Simulation summary

Q: What does HSE06-D3(BJ)//r²SCAN+rVV10 give for a neutral Se atom on Ge's site in clean Ge(001)-2×1, strained by −3.0% in its plane (1.20 nm² cell) (remark: r2SCAN+rVV10 missed its lab check; its electronic state is in doubt; may include the trapping of the dopant's carrier)?
A: The segregation energy from the ninth atomic layer to the top atomic layer (negative if favourable) is -3.46 eV, the segregation energy from the ninth atomic layer to the second atomic layer (negative if favourable) is -1.95 eV, the segregation energy from the ninth atomic layer to the third atomic layer (between the dimer rows) (negative if favourable) is -0.79 eV, the segregation energy from the ninth atomic layer to the third atomic layer (under a dimer row) (negative if favourable) is -1.52 eV, the segregation energy from the ninth atomic layer to the fourth atomic layer (between the dimer rows) (negative if favourable) is -0.67 eV and the segregation energy from the ninth atomic layer to the sixth atomic layer (negative if favourable) is -0.19 eV.

Task: estimate the r²SCAN+rVV10 result for a neutral Bi atom on Si's site in clean Si(001)-2×1, strained by −1.5% in its plane (2.29 nm² cell) (remark: this method missed its lab check; may include the trapping of the dopant's carrier; the reference's carrier lies at the surface, so it depends on that one's depth).
Answer: segregation energy from the ninth atomic layer to the top atomic layer (negative if favourable) -2.40 eV, segregation energy from the ninth atomic layer to the second atomic layer (negative if favourable) -0.72 eV, segregation energy from the ninth atomic layer to the third atomic layer (between the dimer rows) (negative if favourable) -0.46 eV, segregation energy from the ninth atomic layer to the third atomic layer (under a dimer row) (negative if favourable) -0.24 eV, segregation energy from the ninth atomic layer to the fourth atomic layer (between the dimer rows) (negative if favourable) -0.42 eV and segregation energy from the ninth atomic layer to the fourth atomic layer (under a dimer row) (negative if favourable) -0.26 eV

Q: What does HSE06-D3(BJ)//r²SCAN+rVV10 give for a neutral S atom on C's site in H-terminated diamond(001)-(2×1) (1.01 nm² cell) (remark: r2SCAN+rVV10 missed its lab check; a carrier lies partly on the slab's underside; its electronic state is in doubt)?
A: The segregation energy from the ninth atomic layer to the top atomic layer (negative if favourable) is -7.27 eV, the segregation energy from the ninth atomic layer to the third atomic layer (between the dimer rows) (negative if favourable) is -2.37 eV, the segregation energy from the ninth atomic layer to the fourth atomic layer (between the dimer rows) (negative if favourable) is -1.32 eV, the segregation energy from the ninth atomic layer to the fourth atomic layer (under a dimer row) (negative if favourable) is -0.11 eV, the segregation energy from the ninth atomic layer to the sixth atomic layer (negative if favourable) is -0.02 eV and the segregation energy from the ninth atomic layer to the top atomic layer, with that site's H gone to the gas as ½ H2 (negative if favourable) is -7.40 eV.

Task: estimate the RPBE//r²SCAN+rVV10 result for a neutral Al atom on Si's site in adsorbate-free Si(001)-(2×1) strained biaxially by +3.0% in the surface plane (2.51 nm² cell) (remark: r2SCAN+rVV10 missed its lab check; a bare dimer is flat rather than buckled in some state; a structure isn't fully relaxed; on this stretched face a flat dimer may be lower; the reference has a trapped carrier, so it depends on that one's depth).
Answer: segregation energy from the ninth atomic layer to the top atomic layer (negative if favourable) -1.23 eV, segregation energy from the ninth atomic layer to the second atomic layer (negative if favourable) -0.61 eV, segregation energy from the ninth atomic layer to the third atomic layer (between the dimer rows) (negative if favourable) -0.55 eV, segregation energy from the ninth atomic layer to the fourth atomic layer (between the dimer rows) (negative if favourable) -0.33 eV and segregation energy from the ninth atomic layer to the sixth atomic layer (negative if favourable) -0.03 eV